Calculated properties

| formula | symmetry | method | result |
|---|---|---|---|
| rhombohedral La2ZnRuO6 | R-3 | DFT-r2SCAN | √⟨u²⟩ per Cartesian component for La at 0 K 0.036 Å; √⟨u²⟩ per Cartesian component for Zn at 0 K 0.040 Å; √⟨u²⟩ per Cartesian component for Ru at 0 K 0.030 Å; √⟨u²⟩ per Cartesian component for O at 0 K 0.062 Å |
| hexagonal WCoP2 | P63/mmc | DFT-r2SCAN | √⟨u²⟩ per Cartesian component for W at 0 K 0.026 Å; √⟨u²⟩ per Cartesian component for Co at 0 K 0.039 Å; √⟨u²⟩ per Cartesian component for P at 0 K 0.042 Å |
| NaV(SO4)2 | C2/m | r2SCAN+U | √⟨u²⟩ per Cartesian component for Na at 0 K 0.077 Å; √⟨u²⟩ per Cartesian component for V at 0 K 0.041 Å; √⟨u²⟩ per Cartesian component for S at 0 K 0.042 Å; √⟨u²⟩ per Cartesian component for O at 0 K 0.063 Å |
| cubic Gd3Cu3Sb4 | I-43d | DFT-r2SCAN | √⟨u²⟩ per Cartesian component for Gd at 0 K 0.036 Å; √⟨u²⟩ per Cartesian component for Cu at 0 K 0.045 Å; √⟨u²⟩ per Cartesian component for Sb at 0 K 0.035 Å |
| Ce2RhIn8 | P4/mmm | DFT-r2SCAN | √⟨u²⟩ per Cartesian component for Ce at 0 K 0.034 Å; √⟨u²⟩ per Cartesian component for Rh at 0 K 0.037 Å; √⟨u²⟩ per Cartesian component for In at 0 K 0.041 Å |
| hexagonal Yb2Sn | P63/mmc | DFT-r2SCAN | √⟨u²⟩ per Cartesian component for Yb at 0 K 0.040 Å; √⟨u²⟩ per Cartesian component for Sn at 0 K 0.040 Å |
| NaEr(SO4)2 | P21/m | DFT-r2SCAN | √⟨u²⟩ per Cartesian component for Na at 0 K 0.073 Å; √⟨u²⟩ per Cartesian component for Er at 0 K 0.033 Å; √⟨u²⟩ per Cartesian component for S at 0 K 0.042 Å; √⟨u²⟩ per Cartesian component for O at 0 K 0.062 Å |
| triclinic ZnSb2F12 | P-1 | r2SCAN+rVV10 | √⟨u²⟩ per Cartesian component for Zn at 0 K 0.045 Å; √⟨u²⟩ per Cartesian component for Sb at 0 K 0.036 Å; √⟨u²⟩ per Cartesian component for F at 0 K 0.066 Å |
| delafossite SmCuO2 | - | DFT-r2SCAN | √⟨u²⟩ per Cartesian component for Sm at 0 K 0.036 Å; √⟨u²⟩ per Cartesian component for Cu at 0 K 0.050 Å; √⟨u²⟩ per Cartesian component for O at 0 K 0.056 Å |
| MgZn3Se4 | I-42m | DFT-r2SCAN | √⟨u²⟩ per Cartesian component for Mg at 0 K 0.059 Å; √⟨u²⟩ per Cartesian component for Zn at 0 K 0.049 Å; √⟨u²⟩ per Cartesian component for Se at 0 K 0.043 Å |
| Na2YbGeO4 | I-42m | DFT-r2SCAN | √⟨u²⟩ per Cartesian component for Na at 0 K 0.063 Å; √⟨u²⟩ per Cartesian component for Yb at 0 K 0.036 Å; √⟨u²⟩ per Cartesian component for Ge at 0 K 0.037 Å; √⟨u²⟩ per Cartesian component for O at 0 K 0.060 Å |
| tetragonal Yb2IrIn8 | P4/mmm | DFT-r2SCAN | √⟨u²⟩ per Cartesian component for Yb at 0 K 0.035 Å; √⟨u²⟩ per Cartesian component for Ir at 0 K 0.032 Å; √⟨u²⟩ per Cartesian component for In at 0 K 0.041 Å |
| orthorhombic Ca2CdSb2 | Pnma | r2SCAN+rVV10 | √⟨u²⟩ per Cartesian component for Ca at 0 K 0.059 Å; √⟨u²⟩ per Cartesian component for Cd at 0 K 0.044 Å; √⟨u²⟩ per Cartesian component for Sb at 0 K 0.041 Å |
| tetragonal Rb2HgO2 | I4/mmm | DFT-r2SCAN | √⟨u²⟩ per Cartesian component for Rb at 0 K 0.051 Å; √⟨u²⟩ per Cartesian component for Hg at 0 K 0.040 Å; √⟨u²⟩ per Cartesian component for O at 0 K 0.071 Å |
| cubic Gd2Ge2O7 | Fd-3m | DFT-r2SCAN | √⟨u²⟩ per Cartesian component for Gd at 0 K 0.032 Å; √⟨u²⟩ per Cartesian component for Ge at 0 K 0.032 Å; √⟨u²⟩ per Cartesian component for O at 0 K 0.051 Å |
| RbIn(SeO3)2 | Pnma | DFT-r2SCAN | √⟨u²⟩ per Cartesian component for Rb at 0 K 0.054 Å; √⟨u²⟩ per Cartesian component for In at 0 K 0.036 Å; √⟨u²⟩ per Cartesian component for Se at 0 K 0.041 Å; √⟨u²⟩ per Cartesian component for O at 0 K 0.066 Å |
| hexagonal Ca5Sb3 | P63/mcm | r2SCAN+rVV10 | √⟨u²⟩ per Cartesian component for Ca at 0 K 0.058 Å; √⟨u²⟩ per Cartesian component for Sb at 0 K 0.040 Å |
| rhombohedral Bi2MgHfO6 | R3 | DFT-r2SCAN | √⟨u²⟩ per Cartesian component for Bi at 0 K 0.033 Å; √⟨u²⟩ per Cartesian component for Mg at 0 K 0.050 Å; √⟨u²⟩ per Cartesian component for Hf at 0 K 0.029 Å; √⟨u²⟩ per Cartesian component for O at 0 K 0.058 Å |
| CaLaNS | R3m | DFT-r2SCAN | √⟨u²⟩ per Cartesian component for Ca at 0 K 0.052 Å; √⟨u²⟩ per Cartesian component for La at 0 K 0.034 Å; √⟨u²⟩ per Cartesian component for N at 0 K 0.065 Å; √⟨u²⟩ per Cartesian component for S at 0 K 0.051 Å |
| Zn2SnSe4 | I-4 | r2SCAN+rVV10 | √⟨u²⟩ per Cartesian component for Zn at 0 K 0.049 Å; √⟨u²⟩ per Cartesian component for Sn at 0 K 0.038 Å; √⟨u²⟩ per Cartesian component for Se at 0 K 0.044 Å |
| monoclinic GdGaGe2O7 | P21/c | DFT-r2SCAN | √⟨u²⟩ per Cartesian component for Gd at 0 K 0.031 Å; √⟨u²⟩ per Cartesian component for Ga at 0 K 0.036 Å; √⟨u²⟩ per Cartesian component for Ge at 0 K 0.034 Å; √⟨u²⟩ per Cartesian component for O at 0 K 0.057 Å |
| FeI2 | C2/m | r2SCAN+U+rVV10 | √⟨u²⟩ per Cartesian component for Fe at 0 K 0.054 Å; √⟨u²⟩ per Cartesian component for I at 0 K 0.044 Å |
| hexagonal Mn3Sn | P63/mmc | DFT-r2SCAN | √⟨u²⟩ per Cartesian component for Mn at 0 K 0.046 Å; √⟨u²⟩ per Cartesian component for Sn at 0 K 0.036 Å |
| HgZnS2 | P-4m2 | DFT-r2SCAN | √⟨u²⟩ per Cartesian component for Hg at 0 K 0.045 Å; √⟨u²⟩ per Cartesian component for Zn at 0 K 0.049 Å; √⟨u²⟩ per Cartesian component for S at 0 K 0.051 Å |
| LaBiO3 | Pnma | DFT-r2SCAN | √⟨u²⟩ per Cartesian component for La at 0 K 0.035 Å; √⟨u²⟩ per Cartesian component for Bi at 0 K 0.033 Å; √⟨u²⟩ per Cartesian component for O at 0 K 0.066 Å |
| orthorhombic BaThBr6 | Pmma | r2SCAN+rVV10 | √⟨u²⟩ per Cartesian component for Ba at 0 K 0.043 Å; √⟨u²⟩ per Cartesian component for Th at 0 K 0.033 Å; √⟨u²⟩ per Cartesian component for Br at 0 K 0.049 Å |
| AgIn3P2Se2 | P-4m2 | r2SCAN+rVV10 | √⟨u²⟩ per Cartesian component for Ag at 0 K 0.059 Å; √⟨u²⟩ per Cartesian component for In at 0 K 0.042 Å; √⟨u²⟩ per Cartesian component for P at 0 K 0.050 Å; √⟨u²⟩ per Cartesian component for Se at 0 K 0.047 Å |
| B2 MnNi | Pm-3m | DFT-r2SCAN | √⟨u²⟩ per Cartesian component for Mn at 0 K 0.040 Å; √⟨u²⟩ per Cartesian component for Ni at 0 K 0.040 Å |
| orthorhombic MgAl2S4 | Pnma | DFT-r2SCAN | √⟨u²⟩ per Cartesian component for Mg at 0 K 0.060 Å; √⟨u²⟩ per Cartesian component for Al at 0 K 0.052 Å; √⟨u²⟩ per Cartesian component for S at 0 K 0.050 Å |
| tetragonal ZnGa2S4 | P-42m | DFT-r2SCAN | √⟨u²⟩ per Cartesian component for Zn at 0 K 0.047 Å; √⟨u²⟩ per Cartesian component for Ga at 0 K 0.043 Å; √⟨u²⟩ per Cartesian component for S at 0 K 0.051 Å |
| monoclinic La13Gd3O24 | C2 | DFT-r2SCAN | √⟨u²⟩ per Cartesian component for La at 0 K 0.032 Å; √⟨u²⟩ per Cartesian component for Gd at 0 K 0.031 Å; √⟨u²⟩ per Cartesian component for O at 0 K 0.060 Å |
| monoclinic Sr2ZnSbP | P21/m | r2SCAN+rVV10 | √⟨u²⟩ per Cartesian component for Sr at 0 K 0.046 Å; √⟨u²⟩ per Cartesian component for Zn at 0 K 0.049 Å; √⟨u²⟩ per Cartesian component for Sb at 0 K 0.042 Å; √⟨u²⟩ per Cartesian component for P at 0 K 0.053 Å |